Computed values

compound	system	functional	remark	result
hydroxylated α-cristobalite SiO2(101) (single silanols, 4.9 OH/nm²)	N atom (in C6H19N3Sb; bonded to 2 C and Sb; accepting an H bond from O) of reacted Sb(NMe2)3 (turned into C6H19N3Sb (with H from the slab, on O)), θ = 0.61 nm⁻²	PBEsol ΔSCF on r2SCAN+rVV10 geometries	its lab check passed, but had no case like this; other products may be lower; less sure, as electrons probably drifted into a level that the hole pulls down	N 1s core-level binding energy (CLBE, from the surface's pre-adsorption vacuum level, aligned to one measured peak) 404.27 eV
Si3N4(0001) (β phase, NH2: 6.0 nm⁻², NH: 6.0 nm⁻²)	surface N atom (bonded to 2 H, and to C of the adsorbate; 1.8 Å above the adsorbate-free surface's top heavy atom) beside reacted HCHO (turned into CH4NO (with NH2 from the slab, on Si)), θ = 0.67 nm⁻²	r2SCAN ΔSCF on r2SCAN+rVV10 geometries	its lab check passed, but had no case like this; other products may be lower	N 1s core-level binding energy (CLBE, from the surface's pre-adsorption vacuum level, aligned to one measured peak) 403.30 eV; N 1s relative binding energy (substrate line set to zero) 2.88 eV; initial-state component of the N 1s binding energy shift with respect to the substrate line 1.36 eV; N 1s final-state shift vs. the substrate line 1.52 eV